{"formula": "monoclinic PdV5 (0 1 0) surface", "sg": "C2/m", "case": "slab thickness = 9.1 Å", "xc": "r2SCAN meta-GGA", "nearest-neighbor distance averaged over all atoms [Å]": 2.468, "height difference between the highest and lowest nuclei in the film [Å]": 7.735, "shortest interatomic contact [Å]": 2.292}